DFT results

compound  symmetry  method  result
Sc2Mn3Rh  P63/mmc  r2SCAN meta-GGA  cell volume per atom 16.5 Å³ per atom
monoclinic Ni$_2$Rh  P2$_1$/m, No. 11  r2SCAN meta-GGA  cell volume per atom 11.8 Å³ per atom
trigonal Cl$_6$HoInSn  P312, No. 149  r2SCAN+rVV10  valence-band separation E$_{v1}$ − E$_{v2}$ 0.92 eV
rhombohedral Co$_2$PtSc$_4$Zn  R$\bar{3}$m, No. 166  r2SCAN meta-GGA  N(E$_F$) including spin-orbit coupling 0.48 per eV per atom; spin-orbit-corrected cohesive energy E$_{coh}$ 4.58 eV atom⁻¹